Calculated properties

compound; system; theory; remark; result
Zn replacing Hf near the interface of an amorphous HfO2 layer on amorphous In3GaZn2O8; 1.7 Å deep in the a-HfO2 layer measured from interface 2, bonded to 6 O; HSE06; "one site in one model; a metastable level; involves a charge at which the stack's own anions bond to each other; this method missed its lab check"; "transition level above valence band of amorphous In3GaZn2O8 (+1/0) 0.86 eV; transition level below conduction band of amorphous In3GaZn2O8 (+1/0) 1.41 eV; transition level above valence band of amorphous HfO2 (+1/0) 0.80 eV; transition level below conduction band of amorphous HfO2 (+1/0) 4.75 eV; transition level above valence band of amorphous In3GaZn2O8 (0/-1) 2.00 eV; transition level below conduction band of amorphous In3GaZn2O8 (0/-1) 0.27 eV"
near-interfacial V_O in an amorphous Al2O3/In3GaZn2O8 bilayer, both layers amorphous; 5.2 angstroms inside the Al2O3 (amorphous) from interface 1; HISS; "one site in one model; one charge is only metastable; the defect moves or rebonds away from this site; a lower state of another sort isn't counted; a lower structure may be missing; the same calculation in HSE06 missed its lab check"; "transition level above valence band of amorphous In3GaZn2O8 (+2/+1) 4.93 eV; transition level above valence band of amorphous In3GaZn2O8 (+2/0) 4.38 eV"